Simulation summary

According to rVV10, Fe at the Hf position (Fe$_{\mathrm{Hf}}$) (13-fold site) in Hf$_3$Te$_2$ [I4/mmm, #139] (1 of 15 replaced) has a density of states within about 0.4 eV of the Fermi energy of 0.640 states/eV per atom, a spin polarisation in the vicinity of the Fermi level of -3.13 %, a net spin magnetisation per cell of 1.278 μ_B and a largest local magnetic moment (spin contribution) of 1.996 μ_B.

At the DFT (r2SCAN) level, H at the O position (H$_{\mathrm{O}}$) (3-fold site) in orthorhombic CuO$_2$Sr (1 of 16 replaced) shows an a of 3.592 Å, a length of lattice vector b of 16.16 Å, a unit-cell edge length c of 3.913 Å, a mean distance between the dopant and its 3 nearest neighbours of 1.779 Å and a ΔV$_{atom}$/V$_{atom}$ of -0.430 %.